Simulation summary

| compound | system | theory | energy gap E_g from HSE06 with a mixing parameter of 10% [eV] | expt. |
|---|---|---|---|---|
| Ruddlesden-Popper distrontium iridium tetroxide | share: 10 | HSE06 with 10% exact exchange | 0.00 | band gap 0.62 eV (approximate value) |